Computed values

H elimination from adsorbed Ru(C6H6)(chd), giving Ru(cyclo[CCHCHCHCHCH])(chd)* and H*, on Ru(10-15) at a NH precoverage of 5.9 nm⁻² (1.69 nm² cell, chd: 1,3-cyclohexadiene) was studied in rev-vdW-DF2 (remark: the layer rearranges into a higher form than its reference, and a lower one may exist; the search may have missed a lower arrangement of the layer), where its C-H distance in the transition state (breaking bond) equals 1.65 Å, its magnitude of the transition state's imaginary frequency (rigid slab) equals 704 cm-1, its net Bader charge on the adsorbate in the transition state equals -0.62 e and its zero-point correction to the forward barrier equals -0.20 eV. cyclo[C(CH3)(O)CHCHCHCH]_ad + O_ad → cyclo[C(CH3)(O)CHCCHCH]_ad + OH_ad on the (100) surface of Rh was studied in rev-vdW-DF2, where its C-H distance in the transition state (breaking bond) equals 1.40 Å, its H-O distance in the transition state (forming bond) equals 1.33 Å, its magnitude of the transition state's imaginary frequency (rigid slab) equals 1649 cm-1, its net Bader charge on the adsorbate in the transition state equals -1.29 e and its zero-point correction to the forward barrier equals -0.15 eV. Within rev-vdW-DF2, the reaction cyclo[CH2CH2CHCHCH]* → CpH* + H* on Al/Cu-terminated η2-CuAl(001) (axes b < c < a) is found to have a C-H distance in the transition state (breaking bond) of 1.88 Å, a magnitude of the transition state's imaginary frequency (rigid slab) of 381 cm-1, a net Bader charge on the adsorbate in the transition state of -1.74 e and a zero-point correction to the forward barrier of -0.18 eV. Within rev-vdW-DF2, chd* → cyclo[CH2CHCHCHCHCH]* + H* on Mo(110) with 1.8 CH2CHCHCH2 nm⁻² preadsorbed (1.12 nm² cell, chd: 1,3-cyclohexadiene) (remark: the layer has a lower arrangement that the search missed) is found to have a C-H distance in the transition state (breaking bond) of 1.50 Å, a magnitude of the transition state's imaginary frequency (rigid slab) of 955 cm-1, a net Bader charge on the adsorbate in the transition state of -1.23 e and a zero-point correction to the forward barrier of -0.12 eV.